First-principles data

## ordered Sc0.5In0.5N, (11-20)-oriented slab, parent-cubic {110} orientation, thickness of about 8 Å, with replacement of the outermost nitrogen by phosphorus
PBEsol results
work function: 3.91 eV

## BaSi (space group Cmcm), (100) surface, 7.4 Å film
r2SCAN results
γ_surf: 0.92 J m⁻²

## (100)-oriented TlNi2S2 surface (space group I4/mmm), 3.7 Å thin film
PBEsol results
density of states N(E) averaged over approximately E_F ± 0.2 eV: 0.663 states/eV per atom

## HfSnO3 (space group R-3), 2D form, 1 layer thick
r2SCAN+rVV10 results
direction-averaged hole mass m_h (harmonic mean): 1.647 m0

## Ni5Fe3 (space group Amm2)
PBE results
magnetic moment per atom: 1.34 μ_B/atom

## GeBi2Te4 (space group R3m), 2D form, 1 layer thick
HSE06 results
remark: doubtful
VBM depth below vacuum: 4.85 eV

## BiSbTe3 (space group R3m), 2D form, 3L
HSE06+D3(BJ) results
computed energy gap: 0.56 eV

## Ni2Co3Si10 (space group C2/m), Al(Si) (next to 2 Co and 2 Ni), 10% Al doping
PBEsol results
density of states N(E) averaged over approximately E_F ± 0.4 eV: 0.289 states/eV per atom